Q: What does r2SCAN+rVV10 give for tricarbonyl(cycloheptatriene)molybdenum adsorbed on a full inhibitor layer of acetylacetone (enol) (bound by Hacac → C5H7O2* + ½ H2; 2.7 per nm²), less one molecule per cell, on W(110) (clean surface) (1.48 nm² periodic slab model)?
A: The minimum C(molecule)–W(surface) distance is 2.11 Å, the minimum Mo(molecule)–W(surface) distance is 2.78 Å, the height of the precursor Mo atom above the topmost heavy atom of the undisturbed layer is -0.9 Å and the Q_Bader(adsorbate) is -2.43 e.